DFT results

With r2SCAN molecular dynamics, we obtain for a PKA on the P sublattice of indium(III) phosphide (F$\bar{4}$3m, #216) (4-fold coordinated by In, 144 atoms in the cell, 0 K, knock-on direction ≈3° from [$\bar{1}$$\bar{1}$$\bar{1}$] and 3° from an outward bond vector, In atom 2.5 Å ahead and 0.1 Å off that line, one run with recoil energy 17.2 eV) (remark: may be off, as a trajectory didn't conserve energy well) a kinetic energy of the primary knock-on atom at 4.39 fs of 15.58 eV, a kinetic energy of the primary knock-on atom at 5.53 fs of 14.36 eV, a kinetic energy of the primary knock-on atom at 7.99 fs of 10.09 eV, a kinetic energy of the primary knock-on atom at 12.92 fs of 0.45 eV, a kinetic energy of the primary knock-on atom at 18.62 fs of 4.21 eV and a kinetic energy of the primary knock-on atom at 26.02 fs of 7.63 eV. Calculations on a PKA on the Te sublattice of antimony tritelluride (tetradymite structure, PKA bonded to 3 Sb, 140-atom supercell at 0 K, r2SCAN+rVV10 lattice constants, recoil direction [0.68 -1 0.32 0.05], 28° off the nearest bond direction, impact parameter 1.2 Å to the Te atom 4.1 Å ahead, single trajectory at a PKA energy of 18.8 eV) with r2SCAN molecular dynamics yield a kinetic energy of the primary knock-on atom at 80.44 fs of 1.96 eV, a kinetic energy of the primary knock-on atom at 116.43 fs of 0.76 eV, a kinetic energy of the primary knock-on atom at 180.17 fs of 0.17 eV, a kinetic energy of the primary knock-on atom at 262.5 fs of 0.35 eV, a kinetic energy of the primary knock-on atom at 397.5 fs of 0.43 eV and a kinetic energy of the primary knock-on atom at 592.5 fs of 0.18 eV. Calculations on a PKA on the O sublattice of indium gallium zinc oxide (Ga/Zn-ordered layered cell with b shortest and c longest, coordinated by 1 Ga and 3 In, 182-atom cell, 0 K, kick direction [-0.93 1 -0.13], 51° off the closest bond direction, missing the O atom 3.3 Å downrange by 0.7 Å, one MD trajectory at 20.6 eV recoil energy) with r2SCAN molecular dynamics (remark: may be off, as a trajectory didn't conserve energy well) yield a kinetic energy of the primary knock-on atom at 2.85 fs of 19.92 eV, a kinetic energy of the primary knock-on atom at 4.28 fs of 18.99 eV, a kinetic energy of the primary knock-on atom at 5.73 fs of 17.82 eV, a kinetic energy of the primary knock-on atom at 8.73 fs of 15.43 eV, a kinetic energy of the primary knock-on atom at 12.78 fs of 12.89 eV and a kinetic energy of the primary knock-on atom at 19.1 fs of 8.59 eV. With r2SCAN molecular dynamics, we obtain for a PKA on the P sublattice of gallium(III) phosphide (F$\bar{4}$3m, #216) (144-atom simulation box at 0 K, one trajectory at recoil energy 20.6 eV, 4 bonded Ga neighbours, knock-on along [-0.2 -1 -0.57] at 29° to the direction towards one of them, Ga atom 2.1 Å forward along the recoil axis and 1.1 Å off it) (remark: may be off, as a trajectory didn't conserve energy well) a kinetic energy of the primary knock-on atom at 38.06 fs of 4.08 eV, a kinetic energy of the primary knock-on atom at 58.69 fs of 0.54 eV, a kinetic energy of the primary knock-on atom at 85.79 fs of 0.70 eV, a kinetic energy of the primary knock-on atom at 130.67 fs of 0.05 eV, a kinetic energy of the primary knock-on atom at 192.72 fs of 0.52 eV and a kinetic energy of the primary knock-on atom at 289.4 fs of 0.51 eV. Calculations on a PKA on the F sublattice of aluminum trifluoride (α-AlF$_3$, 2-fold coordinated by Al, 176-atom supercell at 0 K, recoil along [0.76 0.24 -1 0.91], 28° from the nearest bond direction, impact parameter 0.7 Å to the F atom 5.0 Å ahead, single trajectory at 46.9 eV recoil energy) with r2SCAN molecular dynamics yield a kinetic energy of the primary knock-on atom at 30.23 fs of 4.85 eV, a kinetic energy of the primary knock-on atom at 45.3 fs of 1.84 eV, a kinetic energy of the primary knock-on atom at 68.39 fs of 0.07 eV, a kinetic energy of the primary knock-on atom at 101.51 fs of 0.62 eV, a kinetic energy of the primary knock-on atom at 152.03 fs of 0.03 eV and a kinetic energy of the primary knock-on atom at 228.01 fs of 0.22 eV. With r2SCAN molecular dynamics, we obtain for a PKA on the Se sublattice of tungsten(IV) selenide (2H polytype, coordination 3 to W, 150-atom box at 0 K, r2SCAN+rVV10-relaxed lattice, recoil direction about 3° from [0001], 47° away from a neighbour bond, impact parameter 0.2 Å relative to the Se atom 3.3 Å ahead, single 42.8 eV recoil trajectory) a kinetic energy of the primary knock-on atom at 697.29 fs of 0.45 eV, a kinetic energy of the primary knock-on atom at 1044.54 fs of 0.89 eV and a kinetic energy of the primary knock-on atom at 1557.76 fs of 1.23 eV. Calculations on a recoiling N atom in BN (hexagonal BN structure, bonded to 3 B, 192-atom cell at 0 K, at r2SCAN+rVV10's lattice, kicked about 3° off [10-10], 57° from pointing at a bonded neighbour, on a line that passes 0.1 Å from the B atom 2.9 Å ahead, one trajectory after a recoil of 32.6 eV) with r2SCAN molecular dynamics yield a kinetic energy of the primary knock-on atom at 27.13 fs of 1.67 eV, a kinetic energy of the primary knock-on atom at 38.39 fs of 0.43 eV, a kinetic energy of the primary knock-on atom at 58.36 fs of 0.60 eV, a kinetic energy of the primary knock-on atom at 88.23 fs of 0.66 eV, a kinetic energy of the primary knock-on atom at 131.4 fs of 0.04 eV and a kinetic energy of the primary knock-on atom at 195.87 fs of 0.12 eV. With r2SCAN molecular dynamics, we obtain for a PKA on the O sublattice of hafnium dioxide (192-atom monoclinic baddeleyite cell at 0 K, a < b < c setting, β = 99°, one event with 22.6 eV transferred to an atom bound to 3 Hf, knocked approximately 3° away from [010] and 40° away from a bonded neighbour, with the O atom 2.5 Å ahead lying 1.2 Å off the initial line of flight) a kinetic energy of the primary knock-on atom at 2.73 fs of 20.84 eV, a kinetic energy of the primary knock-on atom at 4.1 fs of 18.67 eV, a kinetic energy of the primary knock-on atom at 5.5 fs of 16.26 eV, a kinetic energy of the primary knock-on atom at 8.56 fs of 14.33 eV, a kinetic energy of the primary knock-on atom at 12.8 fs of 13.22 eV and a kinetic energy of the primary knock-on atom at 19.09 fs of 9.65 eV.